Calculated properties

When the lanthanum adatom on the Si termination of ThSi2-type LaSi2(101) (top atoms shifted to the lowest form found in the cut's own cell) is calculated with RPBE + transition-state theory with r2SCAN vibrations (remark: the same calculation in r2SCAN missed its lab check on pure metals' adatoms; its lowest form is La on Si's site plus Si adatom; a lower path may exist; this form of the face wouldn't be stable in equilibrium), the log10 of the defect's own diffusion coefficient in cm²/s at 300 °C (along [010]) is -9.6, the log10 of the surface mass-transport diffusivity δD in cm³/s at 100 °C (along [010], stoichiometric crystal) is -37.2, the log10 of the surface mass-transport diffusivity δD in cm³/s at 300 °C (along [010], stoichiometric crystal) is -27.8 and the log10 of the surface mass-transport diffusivity δD in cm³/s at 400 °C (along [010], stoichiometric crystal) is -25.2.